DFT results

one adsorbed Sb atom on an Ir(111) substrate / r2SCAN+rVV10 / distance to the nearest Ir atom (at its lowest site): 2.61 Å / height above the clean surface's outermost atom (at its lowest site): 2.12 Å / Bader charge (at its lowest site): 0.59 e / magnitude of its Hirshfeld spin moment (at its lowest site): 0.00 μB / energy in the hcp hollow less that in the fcc hollow: 0.018 eV